Calculated properties

When vacancy-mediated Mo diffusion in HfC in Fm-3m (on Hf's site, paired with a vacancy of Hf) is calculated with HSE06 on r²SCAN geometries (remark: not checked against measurements; a lower path may be missing; a hybrid on so coarse a k-mesh is unreliable in a metal; activation energies built on it missed their lab check), the migration barrier in all three dimensions is 6.15 eV and the energy of the highest solute–vacancy exchange transition state above the lowest-energy solute–vacancy pair is 6.15 eV. When a nearest-neighbor Nb_Zr–v_O pair in monoclinic ZrO2 in P21/c (charge -1, spin 1, on the O site with 4 Zr at a mean 2.21 Å, about C1 symmetry, nucleus: O with 2 Zr at 2.01 to 2.09 Å and 1 Nb at 2.14 Å, 2.14 Å from the atom with the most spin) is calculated with r²SCAN on HSE06 geometries, the ¹⁷O quadrupole coupling constant is -1.27 MHz and the spin density integrated over the atom's Voronoi cell is 0.070 electrons. When the Nb_Ga defect in wurtzite GaN (charge 0, spin 1, about C3v symmetry, nucleus: Nb with 4 N at 2.06 to 2.16 Å, part of the defect and with the most spin) is calculated with PBEsol on HSE06 geometries (remark: transition-metal guests' couplings missed their lab check; the orbital term is left out, and may be large), the anisotropic hyperfine constant b of ⁹³Nb (A∥ = a + 2b) is 22.0 MHz. We ran hybrid DFT (HSE06) on O vacancy near the amorphous HfO2/amorphous SiO2 interface (model 2) (1.2 Å into the amorphous SiO2 from interface 1, total charge 0, reaction: Si-Si + H2 → Si-H + H-Si) (remark: one path at one site in one model; an end point may not be fully relaxed; may include a change elsewhere in the stack; the path dips below its end; the products have a lower arrangement; not checked against measurements) and found that its barrier height for the reverse reaction is 2.00 eV and its ΔE_rxn is 0.52 eV. We ran r²SCAN+rVV10 with HSE06 band edges on Pb on Zn's site in MgZnSe2 in P-4m2 (an ordered alloy) and found that its zero-phonon energy for electron capture at a centre of charge +1 is 1.91 eV, its relaxation energy for electron capture in charge state +1 is 0.33 eV, its average phonon energy for electron capture in charge state +1 is 27 meV, its lower-bound estimate of the Huang–Rhys parameter S for electron trapping in charge state +1 is 12.0, its classical electron capture barrier for charge state +1 is 1.91 eV and its photoluminescence linewidth at 300 K for recombination of a conduction-band electron with the defect in charge state +1 is 0.32 eV. We ran PBEsol on rescaled r²SCAN geometries on an added nitrogen atom in amorphous Ti35Al15N50 (mean over cells, most stable site half filled in equilibrium with ideal N2 gas) (remark: not checked against measurements; a learned potential made the glass) and found that its decadic logarithm of the 25 °C gas pressure in bars is -60.1, its decadic logarithm of the 100 °C gas pressure in bars is -46.2 and its decadic logarithm of the 400 °C gas pressure in bars is -21.7. When the reaction O-Co(C5H5)* + iPrOH → O-Co(OiPr)* + CpH (co-reactant's ligand exchange; following O-H* + CoCp2 → O-Co(C5H5)* + CpH; the grafted Co is bonded to one O and one OH of the surface) on α-cristobalite SiO2(101) surface with a single-silanol density of 4.9 nm⁻² (1.63 nm² cell) is calculated with rev-vdW-DF2//r²SCAN+rVV10 (remark: not checked against measurements; its electronic state is in doubt; the reference surface isn't in its lowest form; the reference surface relaxed to a lower form), the ΔE_ads before reaction (negative if bound) is -0.99 eV. When one impact of a neutral 35 eV Ar atom on a-Si3N4 with F and NH after structural rearrangement (incident along the normal, on a line that passes 1.77 Å from H 0.7 Å above the top and 1.30 Å from N at the top, slab at 0 K, depths below the host's highest atom, negative above it) is calculated with r²SCAN molecular dynamics (remark: one trajectory, not a mean; a learned potential made the glass), the instantaneous projectile kinetic energy (t = 1 fs) is 35.00 eV, the instantaneous projectile kinetic energy (t = 6 fs) is 34.82 eV, the instantaneous projectile kinetic energy (t = 11 fs) is 33.61 eV, the instantaneous projectile kinetic energy (t = 16.3 fs) is 28.97 eV, the instantaneous projectile kinetic energy (t = 22.1 fs) is 21.14 eV and the instantaneous projectile kinetic energy (t = 29.1 fs) is 9.26 eV.